Computed values

We ran ωB97M-V//ωB97X-D3(BJ) on the product adduct in the gas-phase ligand-exchange reaction of WBr5 with Si2H6 to give WHBr4 and SiH3SiH2Br (in the doublet electronic state) (remark: not checked against measurements; strong spin-orbit coupling is left out) and found that its relative enthalpy ΔH at 298 K (isolated reactants taken as zero) is -39.8 kJ/mol.

We ran DD-PBE0 on HSE06 geometries on a Ta interstitial in diamond cubic silicon (#227) (charge +1, spin 1, about C3v symmetry, nucleus: Ta with 10 Si at 2.44 to 2.81 Å, part of the defect and with the most spin) (remark: transition-metal guests' couplings missed their lab check; the ground state is unsure; sensitive to the k-mesh; the orbital term is left out, and may be large; the isotropic part lacks core polarization) and found that its dipolar hyperfine coupling constant of ¹⁸¹Ta (T in A∥ = a$_{iso}$ + 2T) is -10.9 MHz.